Computed values

r²SCAN run on L12 Al₃Sc, Ir-for-Al substitution (remark: not checked against measurements) finished: relaxation volume = -3.6 Å3, min. slope of formation energy vs. (001) in-plane biaxial tensile strain across orientational variants of the defect = 10 meV/%, upper bound over defect orientations of the formation energy change per unit tensile biaxial strain in the (001) plane = 45 meV/%, dE_f/dε for uniaxial stress ∥ [100] (ε > 0 in tension, min. over orientations) = 4 meV/%, rate of change of the formation energy with uniaxial-stress tensile strain along [100], highest value over orientations = 33 meV/%
harmonic transition-state theory on optB88-vdW//rev-vdW-DF2 run on reaction Ir(CO)* → Ir* + CO* on Ir(111) precovered with 5.8 CO per nm², slab area 1.03 × 10⁻¹⁴ cm² per cell (remark: the same calculation in rev-vdW-DF2 missed its lab check on clean surfaces' barriers; may be too fast, as any rise to the separated fragments isn't counted) finished: log10 of the rate constant of the forward reaction in s⁻¹ at 200 °C = 3.1, log10 of the rate constant of the forward reaction in s⁻¹ at 300 °C = 4.7, log10 of the rate constant of the forward reaction in s⁻¹ at 400 °C = 5.8
PBEsol on HSE06 geometries run on wurtzite ZnO (P63mc), Ag on Zn's site, charge +1, spin 1, about Cs symmetry, nucleus: Zn with 4 O at 1.95 to 2.03 Å, 3.24 Å from the atom with the most spin finished: zinc-67 nuclear quadrupole coupling constant (NQCC) = 11.5 MHz, net spin within the atom's Voronoi cell = 0.009 electrons
HSE06 on r²SCAN+rVV10 geometries run on tetragonal (P42/nmc) Hf0.5Zr0.5O2 with Sc on 12.5% of the cation sites and compensating vacancies on 3.12% of the O sites, clamped to the polar phase's (111) plane at 0% biaxial strain, in its own lowest orientation, one quasi-random Hf14Zr14Sc4O62 cell (remark: not checked against measurements) finished: calculated bandgap (counting any defect levels) = 5.70 eV
ωB97M-V/SMD//B3LYP-D4 with no outer waters run on C₆H₄NO₂⁻ binding to [Cu(H₂O)₄]⁺ in water to give [Cu(C₆H₄NO₂)(H₂O)] with release of 3 H₂O, ligand, in any protonation state: picolinate (remark: this method missed its lab check; the method's mean absolute error on like measurements is 8.1 log units; a structure keeps a stray imaginary mode) finished: binding constant expressed as log10 K at 25 °C = 11.2, standard Gibbs free energy of reaction at 25 °C = -64.1 kJ/mol
r²SCAN on r²SCAN+rVV10 geometries run on a free-standing (112) film of 8 cation layers cut from tetragonal (P42/nmc) HfO2, indexed on a 3.6 × 3.6 × 5.2 Å cell, with 3 × (O replaced by 2 F) on each face per 36 Å² cell (remark: not checked against measurements) finished: parent-crystal ΔE vs. bulk monoclinic (P21/c) = 147.5 meV per cation
RPBE//rev-vdW-DF2 run on the reaction MoH2(Cp)* → MoH2* + (Cp)* on Mo(111) finished: barrier height from the adsorbed reactant to the transition state = 1.24 eV
HSE06-D3//r²SCAN+rVV10 run on SiH₂I₂/hydroxylated bixbyite Y₂O₃(111), bridging OH density 3.1 nm⁻², molecularly adsorbed at 0.52 per nm² (remark: not checked against measurements; at best metastable, as a reacted form is lower in r2SCAN+rVV10) finished: energy of adsorption, negative when adsorption is favorable = -2.29 eV
LAK run on O vacancy in an Pt(111)/monoclinic HfO₂(010)/Pt(111) stack, in m-HfO₂, 4.1 Å from the outermost atomic plane of the electrode at interface 1, coordinated by 3 Hf, 9.4×10¹³ cm⁻² (remark: one site in one model; the defect moves or rebonds away from this site; includes another atom's leaving its site; run without spin; not checked against measurements) finished: formation energy with the electron reservoir at the electrode Fermi level and O₂ molecules as the atomic reservoir = 2.53 eV, oxygen scavenging energy of this site, with the O ending as an interstitial in the electrode interior (negative = favorable) = 3.80 eV, ΔE(O: this site → nearer interface), negative if favorable = 0.25 eV
r²SCAN ΔSCF on r²SCAN+rVV10 geometries run on a-InGaZnO₄ functionalized with OH at 6.9 groups/nm², surface Ga atom (bonded to 4 O, and to N of the adsorbate; 0.6 Å below the adsorbate-free surface's top heavy atom) beside intact adsorbed Ta(NMe2)5, adsorbate coverage of 0.86 per nm² (remark: its lab check passed, but had no case like this; one small patch, and a learned potential made the glass; the surface is metastable, as it has a lower form; at best metastable, as a reacted form is lower) finished: EB(Ga 2p3/2) − EB(substrate Ga 2p3/2) = 0.13 eV, Ga 2p3/2 core-level shift excluding final-state screening, relative to the same line of the substrate = -0.04 eV, core-hole screening contribution to the Ga 2p3/2 BE shift relative to the substrate signal = 0.17 eV
r²SCAN+rVV10 run on bare Al(111) surface, reaction RuCp2 → Ru(C5H5)* + C5H5* (dissociative adsorption), slab model with a 1.10 nm² lateral cell (remark: not checked against measurements) finished: adsorption energy before reaction (negative if bound) = -0.55 eV, overall reaction energy, from the separated reactants to the product = -1.37 eV, energy of reaction from isolated reactants to product, at the best site identified = -1.66 eV
r²SCAN+rVV10 run on HfCp2Me2 adsorbed on bare Cu(111), molecularly adsorbed at 1.14 per nm² (remark: this method missed its lab check) finished: energy of adsorption, negative when adsorption is favorable = -0.93 eV